one-shot HSE06 on r2SCAN+rVV10 orbitals and geometries gives a free-standing (100) film of 6 cation layers cut from antipolar orthorhombic (Pbca) HfO2 (indexed on a 10.0 × 5.2 × 5.0 Å cell, with 1 HF taken up on each face per 26 Å² cell) (remark: not checked against measurements; sensitive to the arrangement of H; the k-mesh can miss a band edge) a mean IE of the two faces of 8.94 eV, an E_vac − E_CBM averaged over both faces of 2.88 eV and a computed bandgap energy (counting any surface states) of 6.06 eV.
r2SCAN+rVV10 gives a free-standing (010) slab of nonpolar orthorhombic (Pbcn) Hf0.5Zr0.5O2 with 4 cation layers (hkl relative to a 4.9 Å × 5.7 Å × 5.2 Å cell, alternating Hf and Zr cation planes, unpassivated) (remark: the same calculation in HSE06 missed its lab check; the k-mesh can miss a band edge) a bulk-referenced IP of the surface with the higher vacuum energy of 7.98 eV and an IE from the bulk valence band edge (lower-E_vac face) of 7.81 eV.
r2SCAN+rVV10 predicts that a free-standing (111) slab of nonpolar orthorhombic (Pbcn) ZrO2 with 2 cation layers (clean slab, indexed to a 5.0 × 5.6 × 5.2 Å bulk cell) (remark: the same calculation in HSE06 missed its lab check; the Pbcn crystal isn't quite a minimum; it may have no barrier to the lower form; only metastable; the k-mesh can miss a band edge) has an IP (bulk VBM, average of both sides) of 7.22 eV.